La3Pt8Ni [R-3m], Zr substituting for La (20-fold site), 1 in 12
functional: r²SCAN+SOC
DOS within ~0.4 eV of E_F: 0.645 states/eV per atom

NbFeB4 [P6/mmm], neutral vacancy on the Nb sublattice (V(Nb)), 24-atom supercell
functional: r²SCAN+rVV10
DOS within ~0.4 eV of E_F: 0.474 states/eV per atom

La3Pt4Ge2 [C2/m]
functional: BEEF-vdW
DOS within ~0.4 eV of E_F: 0.685 states/eV per atom

Hf2ZrTiTe8 [C2/m]
functional: N12
DOS within ~0.4 eV of E_F: 0.403 states/eV per atom

V3Ga2N [P4132]
functional: HSE06
DOS within ~0.4 eV of E_F: 0.392 states/eV per atom

ordered Sn0.1Si0.4Ge0.5 [R3m], Ga substitutional on Si (Ga(Si)) (site 1 of 4), 1 out of 16
functional: r2SCAN
DOS within ~0.4 eV of E_F: 0.085 states/eV per atom

MoVS3Te [P3m1], Sb substitutional on Mo (Sb(Mo)) (3-fold site), 1 out of 6
functional: SOGGA
DOS within ~0.4 eV of E_F: 0.476 states/eV per atom
electron spin polarization in an energy window around E_F: -19.57 %
net spin magnetization integrated over the cell: 4.319 μ_B
maximum site-projected spin moment: 0.760 μ_B

Rh2Cu [P-3m1], neutral vacancy on the Cu sublattice (V(Cu)), 27-atom supercell
functional: PBEsol
DOS within ~0.4 eV of E_F: 1.233 states/eV per atom